Computed values

| formula | case | functional | remark | net Bader charge of the calcium atom under attack [e] | net atomic charge of the leaving O from Bader analysis [e] |
|---|---|---|---|---|---|
| amorphous CaMgSi2O6 | reaction Ca-O + NH3 → Ca-NH2 + H-O of one molecule with one Ca-O bond, at one 2.38 Å bond picked for a low transition state, with the attacked Ca bonded to 5 O, and the leaving O to 1 Si and 3 Ca at angles of 112°, 118° and 136° to the bond, before the molecule comes | r²SCAN+rVV10 | a learned potential made the glass | 1.66 | -1.60 |